Computed values

With r²SCAN, we obtain for a (1 1 0) slab of cubic magnesium stannide (film 14.3 angstroms in thickness) an electron affinity of 3.5 eV.
With r²SCAN, we obtain for In2ZnMg3 (P-62m) a formation energy of 0.0 eV/atom.
With HSE06@PBE, we obtain for a 2D sheet of LiO4I (I4_1/a) (2 ML) an electron affinity of 5.6 eV.
With HSE06, we obtain for a sheet of BiSbIBr5 (remark: doubtful) an ionization energy of 7.4 eV.
With MACE-MPA-0 (machine-learned potential), we obtain for a neutral Ga-site vacancy (VGa) (site 1 of 2) in AlGaN2 (P3m1) (32-atom cell, chemical potentials of the pure elements) a formation energy of 6.7 eV.
With r²SCAN, we obtain for a Ge dopant on a Si site (GeSi) (6-fold site) in ReNbSi (P31m) (1 in every 9 substituted) a substitution energy of 1.1 eV.
Calculations on a (0 0 1) slab of bcc indium (film 5.6 angstroms in thickness) with LDA+SOC (remark: doubtful: it includes the strain energy of another functional's geometry) yield a surface energy of 0.6 J/m2. In experiments on In (I4/mmm), the mean surface energy is 0.63 J/m² (generally measured just below melting point).
With PBE, we obtain for Co2Pd (I4/mmm) a volume of 13 Å³/atom.
Calculations on a (010)-oriented film of AlBa2As (≈8-Å-thick layer with the outermost Al substituted by Sn, indices in the ordered crystal's lattice basis) with revPBE+D3(BJ) yield a work function of 3.0 eV.
With PBE, we obtain for a (1 0 0) slab of PdPtSi2 (Pmn2_1) (film 7.1 angstroms in thickness) a work function of 4.9 eV.
With HSE06@PBE, we obtain for a (1 0 0) slab of GeSi4 (C2/m) (16.9-Å-thick slab passivated with hydrogen) a calculated band gap of 1.5 eV. Experiment gives Si0.8Ge0.2 (alloy, amorphous) an optical gap of 1.62 eV (film, hydrogenated (a-Si1-xGex:H), glow discharge).
With r²SCAN, we obtain for Ga2AsSb (P3m1) a density of states within about 0.2 eV of the Fermi level of 0.018 states/eV per atom.
With r²SCAN, we obtain for PtSn2SSe5 (Cm) a mean electron effective mass of 0.50 m_e.
Calculations on brezinaite (Cr3S4) with PBE yield a net magnetic moment of 1.4 μB/atom.
Calculations on an As dopant on a S site (AsS) (next to 1 Mo and 2 Ti) in TaMo2TiS8 (Pmm2) (1 in every 32 substituted) with PBE+D3(BJ) yield a density of states within about 0.4 eV of the Fermi level of 0.507 states/eV per atom.
Calculations on a (1 0 0) slab of GaIn2Sb3 (I-4m2) (film 9.0 angstroms in thickness) with PBEsol yield a surface energy of 0.5 J/m2.
With HSE06@PBE, we obtain for a (1 0 0) slab of SnSi3 (P2/m) (17.1-Å-thick slab passivated with hydrogen) a calculated band gap of 0.9 eV.
With r²SCAN+SOC, we obtain for a neutral C-site vacancy (VC) in WNbCN (Pmm2) (32-atom cell, chemical potentials of the pure elements) (remark: doubtful: it includes the strain energy of another functional's geometry) a formation energy of 3.1 eV.
With PET-OMat-S (machine-learned potential), we obtain for a (1 1 0) slab of Cu3Ni (Pmmm) (film 4.1 angstroms in thickness) a surface energy of 1.6 J/m2.
With SevenNet-0+D3(BJ) (machine-learned potential), we obtain for ZnMgO2 (I4_1/amd) a formation energy of -2.1 eV/atom.
Calculations on a (11-20) slab of ZnCu6 (R-3m) (film 5.1 angstroms in thickness) with PBEsol yield a mean distance to the nearest neighbour of 2.450 Å, a distance between the film's outermost nuclei of 4.055 Å and a shortest distance between two atoms of 2.439 Å.
Calculations on N substituting for O (site 2 of 3) in Al2O3 (R3m) (under -2% of biaxial strain in the (0001) plane, 4.76% N) with PBE yield a lattice constant a of 2.980 Å, a lattice constant c of 17.88 Å, a mean distance from the doped site to its 4 nearest neighbours of 2.075 Å and a change in volume per atom of 1.279 %.
Calculations on a (0001) slab of alpha-quartz silica (film 5.5 angstroms in thickness) with LDA yield an ionization energy of 8.6 eV. When SiO2 (amorphous) is measured, the ionisation energy is 9.4 eV.
With PET-OMAD-S (machine-learned potential), we obtain for ZnMg3Ge4Te12 (Pm) a formation energy of -0.2 eV/atom.
Calculations on a (0 0 1) slab of Ti2FeS4 (C2/m) (film 15.2 angstroms in thickness) with vdW-DF-C09 (remark: doubtful: it includes the strain energy of another functional's geometry) yield a surface energy of 2.0 J/m2.
With PBEsol, we obtain for a (1 0 0) slab of RuWO4 (Cmmm) (film 13.5 angstroms in thickness) a work function of 5.7 eV.
Calculations on a (100)-oriented film of hafnium oxide (approximately 9 Å thick, with Sn on the outermost Hf sites) with revTPSS yield an ionization energy of 5.5 eV.
Calculations on LiMg4B3N6 (Im-3m) with PBEsol yield a volume of 10 Å³/atom.
Calculations on β-silicon carbide with AM05 (remark: doubtful: it includes the strain energy of another functional's geometry) yield a formation energy of -0.2 eV/atom. As measured, SiC (F-43m) has a formation enthalpy of -65.3 kJ/mol (β, cubic, 298 K).
Calculations on a Ti dopant on an Al site (TiAl) (site 3 of 4) in Al4InSb5 (Cm) (1 in every 12 substituted) with PET-OMat-S (machine-learned potential) yield a substitution energy of 1.0 eV.
With r²SCAN+D3(BJ)-ATM, we obtain for TiGeSi2O8 (C2) (remark: doubtful) a mean electron effective mass of 5.92 m_e.
With PBE+D3, we obtain for Ag3NO4 (P-43n) (remark: doubtful: it includes the strain energy of another functional's geometry) a formation energy of 0.0 eV/atom.